DFT results

At the DFT-r2SCAN level, a Ga atom (bonded to 4 O; to 5 O without the defect; 2.46 Å from the defect) at an O vacancy (charge +2; the missing O was bonded to 1 In, 2 Ga and 1 Zn; nearest metals In at 2.4 Å, Ga at 2.5 Å, Zn at 2.5 Å, Ga at 2.7 Å and Ga at 3.3 Å) in low-density amorphous InGaZnO4 (5.53 g/cm³) (remark: such values missed their lab check; a learned potential made the glass) shows a C_Q (e²qQ/h) of ⁷¹Ga of 9.5 MHz and a η (EFG) of 0.80.